Simulation summary

anatase TiO2 in I41/amd, (110) surface, 4.0 Å film
functional: DFT (PBEsol)
average nearest-neighbour interatomic distance: 1.820 Å
slab thickness d between the centres of the outermost atoms: 2.792 Å
min. internuclear distance: 1.781 Å

ZnS in Cm, neutral S vacancy (site 4 of 5), 30-atom cell, Zn-rich
functional: DFT (PBE)
formation enthalpy: 1.95 eV

monoclinic ZrTi4N5 in C2/m, neutral antisite zirconium on the titanium sublattice (site 1 of 2), 30-atom host supercell, chemical potentials taken from the elemental phases
functional: PET-OMat-S (machine-learned potential)
formation enthalpy: 0.25 eV

orthorhombic NaTh in Cmmm
functional: DFT (r2SCAN)
volume per atom: 33.6 A^3/atom

zinc-blende CdSe in F-43m, neutral Se vacancy, 32-atom cell
functional: DFT (r2SCAN)
mean radial displacement of the defect's first coordination shell (positive outward): -0.467 Å
largest displacement of a host atom: 0.467 Å

trigonal WZrS3Se in P3m1, neutral tungsten vacancy, 24-atom host supercell, chemical potentials taken from the elemental phases
functional: PET-OMAD-S (machine-learned potential)
remark: doubtful: it includes the strain energy of another functional's geometry
formation enthalpy: 4.86 eV

monoclinic In2GaAl3P3As3(010) surface in Cm, 12.1-Å-thick slab
functional: hybrid DFT (HSE06)
calculated minimum direct energy gap: 2.224 eV

rhombohedral MgZn4SSe4 in R3m
functional: PET-OMat-S+D3(BJ) (machine-learned potential)
ΔH_f: -0.80 eV atom⁻¹

stishovite (SiO2) in P42/mnm, (001) surface, 6.7 Å film
functional: DFT (PBE)
electron affinity χ: 4.64 eV
observed: SiO2 (amorphous): electron affinity 0.9 eV (298 K)

hexagonal HgO
functional: r2SCAN+D3(BJ)
cell length a: 3.585 Å
c-axis length: 8.745 Å
observed: a = 3.577, c = 8.681 Å (trigonal)

orthorhombic Zr3CN2(001) surface in Immm, 4.9-Å-thick slab
functional: DFT (PBE)
electronic density of states near the Fermi level (within about 0.2 eV): 0.320 states/eV per atom

zinc-blende ZnTe
functional: DFT (PBE)
calculated band gap E_g: 1.00 eV
observed: band gap 2.28 eV (cubic, 300 K, direct)

cubic Sr2InPO6 in Fm-3m
functional: DFT (PBEsol)
calculated minimum direct energy gap: 1.397 eV

ZrB12 in Fm-3m
functional: DFT (PBEsol)
ΔH_f: -0.23 eV atom⁻¹

ZnCo3Br8, two-dimensional structure
functional: DFT (r2SCAN)
E_vac − E_VBM: 6.77 eV

monoclinic YSc4N5(100) surface in C2/m, 9.3-Å-thick slab
functional: DFT (PBE)
E_vac − E_VBM: 3.80 eV